Simulation summary

| crystal | symmetry | case | functional | remark | isotropic ²⁷Al hyperfine coupling a [MHz] | axial ²⁷Al hyperfine coupling b (A∥ = a + 2b) [MHz] |
|---|---|---|---|---|---|---|
| AlN (aluminium nitride) | - | vacancy–Zr defect pair (V<sub>N</sub>–Zr<sub>Al</sub>), charge +1, spin 1/2, about Cs symmetry, nucleus: Al with 4 N at 1.88 to 1.96 Å, 4.75 Å from the atom with the most spin | HSE06 hybrid DFT | the isotropic part lacks core polarization | 7.29 | 0.95 |
| α-aluminum(III) oxide | R-3c, no. 167 | Re incorporated on the Al sublattice, charge +1, spin 3/2, about C3 symmetry, nucleus: Al with 6 O at 1.84 to 1.99 Å, 3.56 Å from the atom with the most spin, mean of 3 alike | DD-PBE0 on HSE06 geometries | the isotropic part lacks core polarization | 4.19 | 0.73 |